| formula | method | length of the Mg-N bond to the dissociating ligand before dissociation [Å] | total Wiberg-Mayer bond index to the leaving ligand | reciprocal of the compliance constant of the bond that breaks [N/m] | q_Bader(leaving ligand) in the reactant [e] | bond snapping energy (electronic, unrelaxed fragments) [kJ mol⁻¹] |
|---|---|---|---|---|---|---|
| gas-phase reaction MgCl(NEt2) → MgCl + NEt2 | PBE0-D3(BJ) | 1.894 | 0.40 | 267 | -0.82 | 284 |